Crystal; Case; Functional; Remark; Bader partial charge on the reacting Ru atom in the transition-state structure [e]; Bader partial charge on the reacting C atom in the transition-state structure [e]; Bader partial charge on the reacting H atom in the transition-state structure [e]
clean Ru(0001) surface; "reaction HfCp(NMe2)3 → C11H22HfN3* + H* (by C-H scission; HfCp(NMe2)3 = (cyclopentadienyl)tris(dimethylamido)hafnium) at a full inhibitor layer of (dimethylamino)trimethylsilane (bound by SiMe3(NMe2) → SiC5H14N* + ½ H2; 1.9 per nm²), supercell area of 1.57 nm²"; r2SCAN+rVV10; "an unconfirmed saddle; the inhibitors move aside, over an unknown barrier"; 0.04; 0.25; -0.05